{"compound": "Bi₄InS₇", "space_group": "Cm", "method": "r²SCAN+rVV10", "principal EFG component V_zz at the In site [×10²¹ V/m²]": -5.17, "(V_xx − V_yy)/V_zz at the In site": 0.63, "magnitude of C_Q(In) [MHz]": 96.6, "highest In NQR frequency [MHz]": 15.6}
{"compound": "Y₃ZnIn₂", "space_group": "P4/mmm", "method": "r2SCAN", "principal EFG component V_zz at the Zn site [×10²¹ V/m²]": 2.93, "(V_xx − V_yy)/V_zz at the Zn site": 0.00, "magnitude of C_Q(Zn) [MHz]": 8.64, "highest Zn NQR frequency [MHz]": 2.59, "principal EFG component V_zz at the In site [×10²¹ V/m²]": -5.86, "(V_xx − V_yy)/V_zz at the In site": 0.00}
{"compound": "Ca₅Zn₄Al", "space_group": "P4/mmm", "method": "r2SCAN", "principal EFG component V_zz at the Al site [×10²¹ V/m²]": -0.88, "(V_xx − V_yy)/V_zz at the Al site": 0.00, "magnitude of C_Q(Al) [MHz]": 3.13, "highest Al NQR frequency [MHz]": 0.940}
{"compound": "C₁₆H₃₈Br₂N₂O₂", "space_group": "P1̄", "method": "r²SCAN+rVV10", "principal EFG component V_zz at the O site [×10²¹ V/m²]": -14.4, "(V_xx − V_yy)/V_zz at the O site": 0.80, "magnitude of C_Q(O) [MHz]": 8.93, "highest O NQR frequency [MHz]": 2.44, "principal EFG component V_zz at the N site [×10²¹ V/m²]": -0.196, "(V_xx − V_yy)/V_zz at the N site": 0.60}
{"compound": "ThRu3B2", "space_group": "P6/mmm", "method": "r2SCAN", "principal EFG component V_zz at the Th site [×10²¹ V/m²]": 91.8, "(V_xx − V_yy)/V_zz at the Th site": 0.00, "magnitude of C_Q(Th) [MHz]": 6901, "highest Th NQR frequency [MHz]": 2070, "principal EFG component V_zz at the Ru site [×10²¹ V/m²]": -7.36, "(V_xx − V_yy)/V_zz at the Ru site": 0.22}
{"compound": "Sc3Fe7Ga2", "space_group": "R-3m", "method": "r2SCAN", "principal EFG component V_zz at the Ga site [×10²¹ V/m²]": -9.01, "(V_xx − V_yy)/V_zz at the Ga site": 0.00, "magnitude of C_Q(Ga) [MHz]": 37.3, "highest Ga NQR frequency [MHz]": 18.6}
{"compound": "Tl₈SI₃Cl₃", "space_group": "R3̄m", "method": "r²SCAN+rVV10", "principal EFG component V_zz at the S site [×10²¹ V/m²]": -0.81, "(V_xx − V_yy)/V_zz at the S site": 0.00, "magnitude of C_Q(S) [MHz]": 1.36, "highest S NQR frequency [MHz]": 0.681, "principal EFG component V_zz at the I site [×10²¹ V/m²]": 10.1, "(V_xx − V_yy)/V_zz at the I site": 0.32}
{"compound": "YIr12B6", "space_group": "R-3m", "method": "r2SCAN", "principal EFG component V_zz at the Y site [×10²¹ V/m²]": -7.71, "(V_xx − V_yy)/V_zz at the Y site": 0.00, "principal EFG component V_zz at the B site [×10²¹ V/m²]": -0.58, "(V_xx − V_yy)/V_zz at the B site": 0.88, "magnitude of C_Q(B) [MHz]": 0.569, "highest B NQR frequency [MHz]": 0.320}
{"compound": "RhIrB", "space_group": "Fdd2", "method": "r2SCAN", "principal EFG component V_zz at the Rh site [×10²¹ V/m²]": 5.44, "(V_xx − V_yy)/V_zz at the Rh site": 0.71, "principal EFG component V_zz at the B site [×10²¹ V/m²]": -0.63, "(V_xx − V_yy)/V_zz at the B site": 0.75, "magnitude of C_Q(B) [MHz]": 0.620, "highest B NQR frequency [MHz]": 0.338}
{"compound": "Sc2MoC3", "space_group": "Pbam", "method": "r2SCAN", "principal EFG component V_zz at the Mo site [×10²¹ V/m²]": 11.8, "(V_xx − V_yy)/V_zz at the Mo site": 0.39, "magnitude of C_Q(Mo) [MHz]": 6.29, "highest Mo NQR frequency [MHz]": 1.83}
{"compound": "BaIr₂Zn₂B", "space_group": "P4/mmm", "method": "r2SCAN", "principal EFG component V_zz at the Ba site [×10²¹ V/m²]": -15.5, "(V_xx − V_yy)/V_zz at the Ba site": 0.00, "magnitude of C_Q(Ba) [MHz]": 88.3, "highest Ba NQR frequency [MHz]": 44.2, "principal EFG component V_zz at the Zn site [×10²¹ V/m²]": -5.07, "(V_xx − V_yy)/V_zz at the Zn site": 0.00}
{"compound": "Y2MgGa", "space_group": "P4/mmm", "method": "r2SCAN", "principal EFG component V_zz at the Y site [×10²¹ V/m²]": 0.17, "(V_xx − V_yy)/V_zz at the Y site": 0.00, "principal EFG component V_zz at the Mg site [×10²¹ V/m²]": 0.97, "(V_xx − V_yy)/V_zz at the Mg site": 0.00, "magnitude of C_Q(Mg) [MHz]": 4.64, "highest Mg NQR frequency [MHz]": 1.39}
{"compound": "SrNb₂V₂O₁₁", "space_group": "Cm", "method": "r2SCAN", "principal EFG component V_zz at the Sr site [×10²¹ V/m²]": -5.97, "(V_xx − V_yy)/V_zz at the Sr site": 0.76, "magnitude of C_Q(Sr) [MHz]": 44.0, "highest Sr NQR frequency [MHz]": 6.98}
{"compound": "La₂SnAs", "space_group": "Cmcm", "method": "r²SCAN+rVV10", "principal EFG component V_zz at the Sn site [×10²¹ V/m²]": -19.6, "(V_xx − V_yy)/V_zz at the Sn site": 0.01, "principal EFG component V_zz at the As site [×10²¹ V/m²]": -5.02, "(V_xx − V_yy)/V_zz at the As site": 0.06, "magnitude of C_Q(As) [MHz]": 37.7, "highest As NQR frequency [MHz]": 18.9}
{"compound": "Na2MoO4", "space_group": "Fd-3m", "method": "r2SCAN", "principal EFG component V_zz at the Na site [×10²¹ V/m²]": 1.01, "(V_xx − V_yy)/V_zz at the Na site": 0.00, "magnitude of C_Q(Na) [MHz]": 2.53, "highest Na NQR frequency [MHz]": 1.27, "principal EFG component V_zz at the Mo site [×10²¹ V/m²]": 0.00, "principal EFG component V_zz at the O site [×10²¹ V/m²]": 2.55}
{"compound": "LiDyTe₂", "space_group": "P3̄m1", "method": "r²SCAN+rVV10", "principal EFG component V_zz at the Li site [×10²¹ V/m²]": 0.00, "principal EFG component V_zz at the Te site [×10²¹ V/m²]": 1.52, "(V_xx − V_yy)/V_zz at the Te site": 0.00}
{"compound": "Hf₃Co₂RhGa₃", "space_group": "P6̄2m", "method": "r2SCAN", "principal EFG component V_zz at the Hf site [×10²¹ V/m²]": 8.90, "(V_xx − V_yy)/V_zz at the Hf site": 0.19, "magnitude of C_Q(Hf) [MHz]": 725, "highest Hf NQR frequency [MHz]": 155, "principal EFG component V_zz at the Co site [×10²¹ V/m²]": 8.26, "(V_xx − V_yy)/V_zz at the Co site": 0.00}
{"compound": "Sc₆PdGa₅", "space_group": "Cmmm", "method": "r2SCAN", "principal EFG component V_zz at the Pd site [×10²¹ V/m²]": -1.22, "(V_xx − V_yy)/V_zz at the Pd site": 0.38, "magnitude of C_Q(Pd) [MHz]": 19.5, "highest Pd NQR frequency [MHz]": 5.70}
{"compound": "BaMg₃Zn₂", "space_group": "P6/mmm", "method": "r2SCAN", "principal EFG component V_zz at the Zn site [×10²¹ V/m²]": 3.78, "(V_xx − V_yy)/V_zz at the Zn site": 0.94, "magnitude of C_Q(Zn) [MHz]": 11.2, "highest Zn NQR frequency [MHz]": 2.98}
{"compound": "Ca₃CoRhO₆", "space_group": "C2/c", "method": "r²SCAN+U", "principal EFG component V_zz at the Co site [×10²¹ V/m²]": 3.10, "(V_xx − V_yy)/V_zz at the Co site": 0.80, "magnitude of C_Q(Co) [MHz]": 31.5, "highest Co NQR frequency [MHz]": 6.29, "principal EFG component V_zz at the Rh site [×10²¹ V/m²]": 16.8, "(V_xx − V_yy)/V_zz at the Rh site": 0.89}
{"compound": "NiSnTe", "space_group": "Pmn21", "method": "r2SCAN", "principal EFG component V_zz at the Te site [×10²¹ V/m²]": 6.03, "(V_xx − V_yy)/V_zz at the Te site": 0.70}
{"compound": "Ra₂ZrSe₄", "space_group": "I4/mmm", "method": "r²SCAN+rVV10", "principal EFG component V_zz at the Ra site [×10²¹ V/m²]": -6.93, "(V_xx − V_yy)/V_zz at the Ra site": 0.00, "principal EFG component V_zz at the Zr site [×10²¹ V/m²]": -0.62, "(V_xx − V_yy)/V_zz at the Zr site": 0.00, "magnitude of C_Q(Zr) [MHz]": 2.65, "highest Zr NQR frequency [MHz]": 0.794}
{"compound": "Pb₃Zn₃PoO₆(PO₄)₂", "space_group": "P321", "method": "r2SCAN", "principal EFG component V_zz at the P site [×10²¹ V/m²]": -1.79, "(V_xx − V_yy)/V_zz at the P site": 0.00, "principal EFG component V_zz at the Po site [×10²¹ V/m²]": 0.95, "(V_xx − V_yy)/V_zz at the Po site": 0.00}
{"compound": "La₃Mg₃Ni₂", "space_group": "C2/m", "method": "r2SCAN", "principal EFG component V_zz at the Ni site [×10²¹ V/m²]": 9.99, "(V_xx − V_yy)/V_zz at the Ni site": 0.17, "magnitude of C_Q(Ni) [MHz]": 39.1, "highest Ni NQR frequency [MHz]": 19.7}
{"compound": "ThP2O6F2", "space_group": "P-3m1", "method": "r²SCAN+rVV10", "principal EFG component V_zz at the O site [×10²¹ V/m²]": 9.08, "(V_xx − V_yy)/V_zz at the O site": 0.17, "magnitude of C_Q(O) [MHz]": 5.62, "highest O NQR frequency [MHz]": 1.68, "principal EFG component V_zz at the F site [×10²¹ V/m²]": 17.3, "(V_xx − V_yy)/V_zz at the F site": 0.00}
{"compound": "BaCaZnO₃", "space_group": "Cmcm", "method": "r2SCAN", "principal EFG component V_zz at the Ba site [×10²¹ V/m²]": -3.91, "(V_xx − V_yy)/V_zz at the Ba site": 0.27, "magnitude of C_Q(Ba) [MHz]": 22.3, "highest Ba NQR frequency [MHz]": 11.3, "principal EFG component V_zz at the Ca site [×10²¹ V/m²]": 1.75, "(V_xx − V_yy)/V_zz at the Ca site": 0.60}
{"compound": "TlPt₂S₃", "space_group": "P3̄m1", "method": "r2SCAN", "principal EFG component V_zz at the Tl site [×10²¹ V/m²]": -19.3, "(V_xx − V_yy)/V_zz at the Tl site": 0.00, "principal EFG component V_zz at the S site [×10²¹ V/m²]": -6.65, "(V_xx − V_yy)/V_zz at the S site": 0.14, "magnitude of C_Q(S) [MHz]": 11.2, "highest S NQR frequency [MHz]": 5.60}
{"compound": "PdPt2B", "space_group": "Pnma", "method": "r2SCAN", "principal EFG component V_zz at the Pd site [×10²¹ V/m²]": 4.97, "(V_xx − V_yy)/V_zz at the Pd site": 0.27, "magnitude of C_Q(Pd) [MHz]": 79.3, "highest Pd NQR frequency [MHz]": 23.4, "principal EFG component V_zz at the B site [×10²¹ V/m²]": 0.69, "(V_xx − V_yy)/V_zz at the B site": 0.76}
{"compound": "Y4GeSe3", "space_group": "Cmmm", "method": "r2SCAN", "principal EFG component V_zz at the Ge site [×10²¹ V/m²]": -0.58, "(V_xx − V_yy)/V_zz at the Ge site": 0.93, "magnitude of C_Q(Ge) [MHz]": 2.77, "highest Ge NQR frequency [MHz]": 0.428}
{"compound": "Mg15ZnO16", "space_group": "P4/mmm", "method": "r2SCAN", "principal EFG component V_zz at the Zn site [×10²¹ V/m²]": 0.094, "(V_xx − V_yy)/V_zz at the Zn site": 0.00, "magnitude of C_Q(Zn) [MHz]": 0.276, "highest Zn NQR frequency [MHz]": 0.083}
{"compound": "TlLaZnTe3", "space_group": "Cmcm", "method": "r²SCAN+rVV10", "principal EFG component V_zz at the Zn site [×10²¹ V/m²]": -2.68, "(V_xx − V_yy)/V_zz at the Zn site": 0.43, "magnitude of C_Q(Zn) [MHz]": 7.90, "highest Zn NQR frequency [MHz]": 2.29}
{"compound": "Sc₄PdCu₂In", "space_group": "R3̄m", "method": "r2SCAN", "principal EFG component V_zz at the Pd site [×10²¹ V/m²]": 2.76, "(V_xx − V_yy)/V_zz at the Pd site": 0.00, "magnitude of C_Q(Pd) [MHz]": 44.0, "highest Pd NQR frequency [MHz]": 13.2, "principal EFG component V_zz at the Cu site [×10²¹ V/m²]": -0.07, "(V_xx − V_yy)/V_zz at the Cu site": 0.00}